First-principles data

Crystal & Symmetry & Theory & Remark & Mixing enthalpy with respect to P3m1 K$_{3}$Na$_{3}$Bi$_{2}$ and P3m1 K$_{3}$Na$_{3}$Sb$_{2}$ [meV/atom] \\
\hline
K$_{6}$Na$_{6}$Bi$_{3}$Sb & Cm & SG4 & doubtful: it includes the strain energy of another functional's geometry & 1.562 \\
K$_{3}$Na$_{3}$BiSb & Cm & SG4 & doubtful: it includes the strain energy of another functional's geometry & 0.878 \\
K$_{6}$Na$_{6}$BiSb$_{3}$ & Cm & DFT-PBEsol & - & -0.191 \\